First-principles data

| Compound | Symmetry | Method | Computed lowest direct bandgap [eV] |
|---|---|---|---|
| K2BaO2 | P-3m1 | HSE06 hybrid DFT | 4.17 |